[r2SCAN ΔSCF on r2SCAN+rVV10 geometries] dried amorphous SiO2, with strained, exposed Si and 1.4 free OH per nm², Cl atom (bonded to Si of the surface) of reacted BCl3 (split into BCl2 (on O) and Cl (on Si)), coverage 0.69 per nm² (remark: not checked against measurements; one small patch, and a learned potential made the glass; the surface is metastable, as it has a lower form; other products may be lower): Cl 2p3/2 binding energy shift relative to Cl bonded to B in gas-phase BCl3 = -0.85 eV, Cl 2p3/2 CLS in the initial-state approximation, relative to Cl bonded to B in isolated BCl3 molecules = -0.11 eV, final-state relaxation contribution to the Cl 2p3/2 chemical shift from chlorine bonded to boron in the free BCl3 molecule = -0.74 eV
[RPBE ΔSCF on r2SCAN+rVV10 geometries] (110) surface of molybdenum with a 2×1 superstructure of oxygen in threefold hollows at half-monolayer coverage, Cl atom (bonded to Hf, and to 2 Mo of the surface) of intact adsorbed HfCl4, coverage 0.89 per nm² (remark: not checked against measurements; at best metastable, as a reacted form is lower): Cl 2p3/2 binding energy shift relative to Cl bonded to Hf in gas-phase HfCl4 (work function of the adsorbate-free surface added) = -2.18 eV